First-principles data

[r2SCAN shifted to the HSE06 gap] ordered BeSiAs1.5P0.5 (space group C2): long-wavelength refractive index = 3.02, high-frequency dielectric constant = 9.13, real part of the complex refractive index at 589 nm = 3.29, double refraction at long wavelengths = 0.028, birefringence Δn at 589 nm = 0.043, photon energy at which the direct absorption coefficient reaches 1 μm⁻¹ = 2.93 eV
[r2SCAN+rVV10 shifted to the HSE06 gap] C12H8N2O6S (space group Pmn21): long-wavelength refractive index = 1.83, high-frequency dielectric constant = 3.35, real part of the complex refractive index at 589 nm = 1.89, double refraction at long wavelengths = 0.086, birefringence Δn at 589 nm = 0.085, reciprocal dispersive power = 17
[r2SCAN shifted to the HSE06 gap] Nb3Na2F9 (space group C2/m): long-wavelength refractive index = 2.14, high-frequency dielectric constant = 4.57, real part of the complex refractive index at 589 nm = 3.06, double refraction at long wavelengths = 0.023, birefringence Δn at 589 nm = 0.314, photon energy at which the direct absorption coefficient reaches 1 μm⁻¹ = 2.23 eV
[r2SCAN shifted to the HSE06 gap] IrAgF6 (space group R-3): long-wavelength refractive index = 2.41, high-frequency dielectric constant = 5.79, real part of the complex refractive index at 589 nm = 2.28, double refraction at long wavelengths = 0.589, birefringence Δn at 589 nm = 2.587, photon energy at which the direct absorption coefficient reaches 1 μm⁻¹ = 1.39 eV